A C atom (in C4F6; bonded to 2 C and F) of reacted hexafluorobutadiene (turned into C5H3F6 (with CH3 from the slab, on Si)) on (101)-oriented α-cristobalite SiO2 with 4.9 × 10¹⁴ surface Si-CH3 groups/cm² (areal coverage of 0.61 per square nanometer) was studied in r2SCAN+rVV10 (remark: other products may be lower), where its minimum C–C bond length equals 1.33 Å, its largest bonded C–C distance equals 1.49 Å, its r(C-F) equals 1.35 Å and its height above the topmost non-hydrogen atom of the adsorbate-free surface equals 0.2 Å.